hexagonal Lu6FeSb2 (P-62m, hexagonal) was studied in r²SCAN, where its Fe magnetic moment equals 2.41 μ_B.
Within r²SCAN, AgBeF3 (C2/c) is found to have a 4d orbital population per Ag atom (occupied states) of 9.9, a barycentre of the filled part of the Ag 4d band referenced to the valence band edge Ev of -0.72 eV, a 2p orbital population per F atom (occupied states) of 5.6 and a barycentre of the filled part of the F 2p band referenced to the valence band edge Ev of -4.15 eV.
Within r²SCAN, monoclinic Ba3Pd2Zn4 (C2/m, monoclinic) is found to have a C_abs/V of a small sphere in water (400–700 nm) of 30 μm²/μm³ and a C_abs/V of a small sphere in water (700–1350 nm) of 7.0 μm²/μm³.
Within r²SCAN, orthorhombic CoAsTe (Pbca, orthorhombic) is found to have a principal component of the electric field gradient at the cobalt site of -2.69 ×10²¹ V/m², a cobalt electric field gradient (EFG) asymmetry parameter of 0.34, an absolute value of the nuclear quadrupole coupling constant of cobalt of 27.3 MHz, a frequency of the uppermost Co NQR line of 5.78 MHz, a principal component of the electric field gradient at the arsenic site of 20.5 ×10²¹ V/m² and an arsenic electric field gradient (EFG) asymmetry parameter of 0.09.
triclinic Cs3CuHf2Te10 (P-1, triclinic) was studied in r2SCAN+rVV10, where its heat of formation equals -0.85 eV/atom.
NaCa2MnCl8 (P2/m) was studied in r2SCAN+U+rVV10, where its cell volume per atom equals 25.3 Å³ per atom.
Within r²SCAN, tetragonal MoRh3Zn2 (P4/mmm, tetragonal) is found to have a ħω_p (intraband, unscreened) of 6.00 eV, a smallest principal Drude plasma energy ħω_p of 4.81 eV, a lowest-energy plasmon of 12.71 eV, a plasmonic quality factor −ε1/ε2 at 633 nm of 0.16, an opaque-surface solar absorptance α_sol of 34 % and a T_lum (film thickness 10 nm) of 16 %.
Within r²SCAN, orthorhombic CaLaCu4 (Immm, orthorhombic) is found to have a hyperbolic bandwidth of 0.00 eV and an average interband ε₂ between 800 and 2500 nm of 37.
orthorhombic RaMg2Se3 (Immm, orthorhombic) was studied in r2SCAN+rVV10, where its splitting of the top two valence bands equals 0.41 eV.
Within r²SCAN, monoclinic Ba2AgBiO6 (C2/m, monoclinic) is found to have a shortest Ag–O bond length of 2.02 angstrom, a shortest Bi–O bond length of 2.03 angstrom and a shortest Ba–O bond length of 2.70 angstrom.
orthorhombic NaBaP3O9 (P212121, orthorhombic) was studied in r²SCAN, where its heat of formation equals -2.63 eV/atom.
Within r²SCAN, trigonal RbPd2Se3 (P-3m1, trigonal) is found to have a r2SCAN Eg w/o SOC of 0.90 eV.